calcite-type MgCO$_{3}$, Tm on the Mg site by r2SCAN with HSE06 band edges -> N$_{unpaired}$ (excluding 4f, q = +1) 0.00, N$_{unpaired}$ (excluding 4f, q = 0) 1, N$_{unpaired}$ (excluding 4f, q = -1) 0.00
Ba2Mn2OSe2F2 [I4/mmm], (103) surface, ending in half a plane of MnO over Se by r²SCAN -> specific surface energy 0.58 J/m2
Ag$_{2}$PdS$_{2}$O$_{8}$ [P$\bar{1}$], (010) facet, O termination above AgSO, from the bulk band edges by HSE06 -> E$_{vac}$ − E$_{CBM}$ 5.01 eV
ordered In$_{0.5}$Ga$_{1.5}$O$_{3}$ [Cm], F on the O site, Wyckoff position 2a at (0.99, 0, 0.68), chemical potentials most favourable to the defect by r2SCAN with HSE06 band edges (remark: The perfect crystal gains by a distortion that a defect or a carrier set off in another calculation, so it is probably unstable at 0 K, and these numbers are for the undistorted form) -> formation energy for E$_{F}$ in the middle of the band gap -1.53 eV